Task: estimate the r²SCAN result for an O atom (neighbours Zn at 1.95 Å (which has 4 O), Zn at 2.04 Å (3 O), Zn at 2.05 Å (4 O), In at 2.14 Å (5 O); 2.53 Å from the defect) at an O vacancy holding one H (charge +1; as H on metal; the missing O was bonded to 1 In and 3 Zn; nearest metals Zn at 1.8 Å, Zn at 1.8 Å, Zn at 2.0 Å, In at 2.4 Å and Ga at 3.6 Å) in amorphous In-Ga-Zn-O (In:Ga:Zn = 1:1:4) (remark: such values missed their lab check; a learned potential made the glass).
Answer: oxygen-17 quadrupolar coupling C_Q -2.30 MHz and electric field gradient asymmetry parameter 0.70

Task: estimate the r²SCAN result for an O atom (bonded to 2 In and 2 Zn; 2.57 Å from the defect) at an O vacancy holding two H (charge +2; as one H on metal and a hydroxyl; the missing O was bonded to 4 In; nearest metals In at 2.1 Å, In at 2.3 Å, In at 2.3 Å, In at 2.7 Å and Zn at 3.7 Å) in amorphous In-Zn oxide (In:Zn = 2:1) (remark: such values missed their lab check; a learned potential made the glass).
Answer: oxygen-17 quadrupolar coupling C_Q 3.52 MHz and electric field gradient asymmetry parameter 0.54

Task: estimate the LAK on r2SCAN geometries result for an O atom (bonded to 1 In, 2 Ga and 1 Zn; 3.94 Å from the defect) at interstitial H (charge -1; as a hydroxyl; nearest metals Ga at 2.3 Å, Ga at 2.5 Å, Ga at 2.5 Å, Ga at 2.6 Å and Ga at 2.7 Å) in amorphous In-Ga-Zn-O (In:Ga:Zn = 1:4:1) (remark: such values missed their lab check; a learned potential made the glass; it may ionize in a larger cell; metals trap two of the electrons, and in HSE06 such forms are almost never as stable as charge +1).
Answer: oxygen-17 quadrupolar coupling C_Q -4.68 MHz

Q: What does HSE06 on r2SCAN geometries give for an O atom (bonded to 2 In and 2 Zn at 1.88 to 2.22 Å) in amorphous In-Ga-Zn-O (In:Ga:Zn = 2:1:3) (quenched structure 3, no defects) (remark: such values missed their lab check; a learned potential made the glass)?
A: The oxygen-17 quadrupolar coupling C_Q is 3.41 MHz.